Calculated properties

Formula, Symmetry, Case, Method, Result
Ta4FeIr3, I4/mmm, on the lattice of Hf4FeIr3, optB88-vdW, DOS within ~0.2 eV of EF 0.985 states/eV per atom; spin polarisation near the Fermi level 2.00 %; largest atomic spin magnetic moment 1.967 μB
Pd2Se3, R-3m, -, DFT-HSE06, DOS within ~0.2 eV of EF 0.457 states/eV per atom
A-Dy2O3, -, lattice parameters set to Pm2O3 values, DFT-PBEsol, DOS within ~0.2 eV of EF 2.576 states/eV per atom; spin polarisation near the Fermi level -100 %; largest atomic spin magnetic moment 4.819 μB
cubic perovskite SrTaO3, -, -, AM05, DOS within ~0.2 eV of EF 0.225 states/eV per atom
TiNb4, C2/m, uniaxial strain ε = -1.6% along [100], r2SCAN+rVV10, DOS within ~0.2 eV of EF 1.398 states/eV per atom
FeGeO3, Cmcm, -, DFT-r2SCAN, DOS within ~0.2 eV of EF 0.106 states/eV per atom; spin polarisation near the Fermi level -96.27 %; largest atomic spin magnetic moment 3.642 μB
Ge4Si3C, R3m, ε_biax = +1.5% in the (11-20) plane, DFT-r2SCAN, DOS within ~0.2 eV of EF 0.053 states/eV per atom; total energy per atom referenced to zero strain 5.321 meV atom⁻¹; mean biaxial stress (tension positive) 3.006 GPa
Nb8In, I4/mmm, -, WC, DOS within ~0.2 eV of EF 1.089 states/eV per atom